DFT results

* prereaction complex for gas-phase formation of MoO(OSi(CH3)(OSiH3)2)F3 and HF from MoOF4 and Si(OH)(CH3)(OSiH3)2, singlet; second reactant: a molecular model of a silanol beside a methyl; surface modeled: a low-k organosilicate: ωB97X-D3(BJ) entropy at 298 K and 1 bar relative to the separated reactants -178.3 J/(mol K), total Hirshfeld charge on the first reactant's atoms -0.10 e
* amorphous InGaZnO4 (cooled at 270 K/ps), O atom (bonded to 2 In and 2 Zn; 3.44 Å from the defect) at an O vacancy (charge 0; the missing O was bonded to 1 In, 1 Ga and 2 Zn; nearest metals Zn at 1.7 Å, Zn at 1.7 Å, Ga at 1.7 Å, In at 2.4 Å and In at 3.4 Å): DFT-r2SCAN (remark: such values missed their lab check; a learned potential made the glass; includes a lasting rearrangement of the glass) quadrupole coupling C_Q of ¹⁷O 2.29 MHz, field-gradient asymmetry η 0.06
* gas-phase reaction InBr3 → InBr2 + Br: CCSD(T)//PBE0-D3(BJ) (remark: not checked against measurements) bond dissociation enthalpy at 298 K 306.2 kJ/mol
* clean Cu(111) surface, reaction [C4H4N]* + Hf(NMe2)4 → NMe2* + [C4H4N]Hf(NMe2)3* (Hf(NMe2)4 = tetrakis(dimethylamido)hafnium) at a full inhibitor layer of pyrrole (bound by pyrrole → C4H4N* + ½ H2; 4.0 per nm²), 1.48 nm² supercell, gas pressure 10 Pa: transition-state theory on rev-vdW-DF2//r2SCAN+rVV10 (remark: not checked against measurements; with estimated vibrations) log10 of the rate constant of the reaction from the adsorbed state in s⁻¹ (250 °C) -8.6
* rutile SnO2, arsenic replacing tin (As_Sn), 1×10²⁰ cm⁻³ of defects in the +1 charge state, neglecting phonon-carrier scattering: HSE06 (partly with r2SCAN force constants) + T-matrix and Boltzmann transport (remark: the same calculation in r2SCAN missed its lab check on dopants that give free carriers; the defect's scattering is probably a little low) lattice thermal conductivity at 300 K (perpendicular to c) 35.3 W/(m K), lattice thermal conductivity at 300 K (along c) 52.0 W/(m K)
* the reaction acac* → CH3C(O)CHC(CH2)O* + H* on Mo(321), acac: acetylacetonate: harmonic transition-state theory on optB88-vdW//rev-vdW-DF2 (remark: the same calculation in rev-vdW-DF2 missed its lab check on barriers) log10 of the forward rate constant in s⁻¹ (200 °C) 9.6, log10 of the forward rate constant in s⁻¹ (300 °C) 10.2, log10 of the forward rate constant in s⁻¹ (400 °C) 10.6, log10 of the backward rate constant in s⁻¹ (300 °C, per site at unit coverages) 4.3
* β-Si3N4 (P63/m), C on Si's site, charge -1, spin 1/2, about C1 symmetry, nucleus: Si with 4 N at 1.72 to 1.74 Å, 2.52 Å from the atom with the most spin: PBEsol on HSE06 geometries (remark: this charge is never the stable one) net spin on the atom (in its Voronoi cell) 0.039 electrons
* Ta_Ti substitutional defect at the 180° DW on (100) in tetragonal BaTiO3, under SrTiO3 epitaxial constraint on a and b, charge state +1, defect at (0.5, 0.5, 0.5) in paraelectric-cell coordinates, wall area per defect 65 Å², wall advancing as a flat plane: LDA on r2SCAN+rVV10 geometries (remark: not checked against measurements; may not be converged with the cell's length) barrier for the same area of wall without the defect 0.350 eV
* Si dangling bond (backed by two Ge and one O) with added NH2 near the interface of HfO2/SiO2 on Si0.75Ge0.25(001) strained to Si, 0.4 Å into the Si0.75Ge0.25 from interface 4, lower (001) face of Si0.75Ge0.25 against SiO2: DFT-r2SCAN (remark: one site in one model; the site was built around H, so may be tight; a lower structure may be missing; not checked against measurements) passivation reaction energy (negative if exothermic) exchanging atoms with N2 molecules and H2 molecules (Fermi level at mid-gap of Si0.75Ge0.25) -2.82 eV, passivation reaction energy (negative if exothermic) from NH3, releasing 1/2 H2 (Fermi level at mid-gap of Si0.75Ge0.25) -1.83 eV
* monoclinic HfO2 (P21/c, No. 14), ruthenium replacing hafnium (Ru_Hf), N↑ − N↓ equivalent to 2 μB at q = +2 and 3 μB at q = +1: HISS (remark: a lower electronic state was found; such values missed their lab check) vertical emission energy if radiative (electron capture at charge +2) 4.38 eV
* gaseous Mo(C2H4)(CO)2, name: dicarbonyl(ethylene)molybdenum: binary-encounter-Bethe (BEB) theory on Hartree-Fock orbitals with an ωB97M-V threshold (remark: not checked against measurements; Hartree-Fock's electronic state may differ from DFT's) electron-impact ionization rate coefficient (Maxwellian electrons, kT = 2 eV) 1.2e-15 m³/s, electron-impact ionization rate coefficient (Maxwellian electrons, kT = 3 eV) 6.2e-15 m³/s, electron-impact ionization rate coefficient (Maxwellian electrons, kT = 5 eV) 3e-14 m³/s, electron-impact ionization rate coefficient (Maxwellian electrons, kT = 10 eV) 1.3e-13 m³/s
* ruthenium (0001) with 100% of its fcc hollows filled by adsorbed H, reaction MoO2Cl2 → MoOCl2* + O*, 1.01 nm² surface unit cell: RPBE//r2SCAN+rVV10 (remark: not checked against measurements) reaction energy (from the separated reactants to the adsorbed products, with the surface annealed) 1.85 eV
* Si(100)-(2×1) with coadsorbed OH and H (one pair per dimer, all OH along one edge of the dimer row), band of the Hf-O stretch of O bonded to Hf and Si (mixed with the motion of the slab's own bonds; one mode per cell) at the reacting site after the step O-H* + Hf(NEtMe)4 → O-Hf(NEtMe)3* + HNEtMe, 1.2 nm² supercell: r2SCAN+rVV10 (remark: the product may have lower forms) harmonic wavenumber 472 cm-1, harmonic wavenumber with D in place of H 474 cm-1
* amorphous SiO2 with 4.1 OH per nm², reaction [C4H10O3P]* + Mo(CO)6 → [C4H10O3P]Mo(CO)5* + CO at a full inhibitor layer of butylphosphonic acid (bound by BuPO3H2 + OH* → PC4H10O3* + H2O; 3.4 per nm²), 1.45 nm² cell, gas at 10 Pa: transition-state theory on HSE06-D3(BJ)//r2SCAN+rVV10 (remark: not checked against measurements; an unconfirmed saddle; one patch of a glass that a learned potential made; the slab has a lower form; with estimated vibrations) Arrhenius activation energy of the reaction from the adsorbed state (250 °C) 1.39 eV, log10 of the rate constant of the reaction from the adsorbed state in s⁻¹ (250 °C) -0.4, log10 of the reverse rate constant in s⁻¹ (250 °C) 11.0, log10 of the reaction probability per collision (250 °C) -11.0
* Rh(acac)2 adsorbed on Rh(111), acac: acetylacetonate: RPBE//rev-vdW-DF2 (remark: the same calculation in rev-vdW-DF2 missed its lab check) formation energy (against Rh(s), CH4(g), H2O(g) and H2(g)) 14.12 eV
* gas-phase DEA reaction CF3SH + e⁻ → CF2SH + F⁻, parent molecule: trifluoromethanethiol: PBE0-D3(BJ)//ωB97X-D3(BJ) (remark: not checked against measurements) thermochemical threshold energy at 0 K 1.79 eV
* reaction Ir(cod)Cp(g) + 1/2 chd(g) → Ir(s) + cod(g) + 1/2 C6H6(g) + CpH(g), chd: 1,3-cyclohexadiene, cod: 1,5-cyclooctadiene: ωB97M(2) with measured sublimation enthalpies (remark: the same calculation in ωB97M-V missed its lab check) reaction enthalpy at 298 K 0.89 eV
* polar orthorhombic (Pca21) HfO2 with Mg on 3.12% of the cation sites and compensating vacancies on 1.56% of the O sites, (001) film at -2% biaxial strain, one quasi-random Hf31MgO63 cell, uniform polarization reversal with the polar and spacer layers swapping roles: DFT-r2SCAN (remark: not checked against measurements) switching barrier 82.7 meV per formula unit, energy of the reversed state relative to the start, with the dopants left in place 24.3 meV per formula unit, spontaneous polarization (half the charge switched along c) 55.4 μC/cm²
* the gas-phase dissociative ionization e⁻ + Fe(iPr-amd) → Fe + iPr-amd⁺ (rearranged) + 2 e⁻, iPr-amd: N,N'-diisopropylacetamidinato: r2SCAN-D4//ωB97X-D3(BJ) (remark: not checked against measurements; a ground state's spin is unsure) thermochemical threshold energy at 0 K 8.79 eV
* polar orthorhombic (Pca21) HfO2 with Ca on 3.12% of the cation sites and compensating vacancies on 1.56% of the O sites, (001) layer under equibiaxial strain of -2%, one Hf31CaO63 special quasi-random cell, domain-wall-free switching through Pbcm with oxygen displaced across the cation layers: DFT (LDA) (remark: not checked against measurements) switching barrier 144.9 meV per formula unit, energy of the reversed state relative to the start, with the dopants left in place -0.2 meV per formula unit, spontaneous polarization (half the charge switched along c) 66.0 μC/cm²
* α-Al2O3, vacancy-fluorine pair (V_O–F_O), charge 0, spin 1/2, about C1 symmetry, nucleus: Al with 4 O at 1.84 to 1.97 Å and 1 F at 2.07 Å, 2.62 Å from the atom with the most spin: PBEsol on HSE06 geometries net spin on the atom (in its Voronoi cell) 0.218 electrons
* an isolated pair of neutral Sc and Ti atoms, lowest electronic state found, spin-unrestricted: scalar-relativistic r2SCAN expectation value of S² (0.2 Å apart) 0.75, expectation value of S² (0.25 Å apart) 0.78, expectation value of S² (0.3 Å apart) 0.77, expectation value of S² (0.35 Å apart) 0.78, expectation value of S² (0.4 Å apart) 0.75, expectation value of S² (0.45 Å apart) 0.75
* solid Co(C6H10)(C5H5) (C6H10 has SMILES C=C(C)C(=C)C), molecular solid, P21/c, 4 f.u. per primitive cell: rev-vdW-DF2 density 1.475 g/cm³, lattice constant along the unique axis 7.443 Å, lowest optical phonon wavenumber at Γ 26 cm-1
* reaction MoI4(g) + 3 SiH4(g) → MoSi2(s) + SiI4(g) + 6 H2(g): r2SCAN+rVV10//rev-vdW-DF2 (remark: this method missed its lab check, putting depositions too far uphill) electronic reaction energy -3.24 eV, reaction free energy with each gas at 1 bar (200 °C) -4.61 eV, reaction free energy with each gas at 1 bar (300 °C) -4.86 eV, reaction free energy with each gas at 1 bar (400 °C) -5.12 eV